Simulation summary

## HfNiAl (space group P-62m), (10-10) surface, 11.8 Å film
PET-OMat-S (machine-learned potential) results
surface energy σ: 2.08 J/m²